| Compound | Space group | Functional | Remark | Energy of mixing ΔE_mix (reference states: PdCo₃Si₈ and PdIr₃Si₈, both in space group Cmmm) [meV per atom] |
|---|---|---|---|---|
| palladium cobalt iridium silicide PdCoIr₂Si₈ | #65 | DFT (PBE) | doubtful: it includes the strain energy of another functional's geometry | 8.421 |